* ZrMoZn4 [F-43m], neutral zinc on the zirconium site, supercell of 24 atoms: r2SCAN+SOC density of states within about 0.4 eV of the Fermi level 0.648 states/eV per atom
* ordered In0.5Al0.5Se(001) surface [C2/c], film thickness 17.2 Å: HSE06 ionization energy 5.2 eV
* rock-salt NpTe(110) surface, film thickness 12.9 Å: r²SCAN (remark: doubtful) net moment 2.3 μB/atom
* ScNi4Au [F-43m]: GGA-PBEsol bulk modulus 188 GPa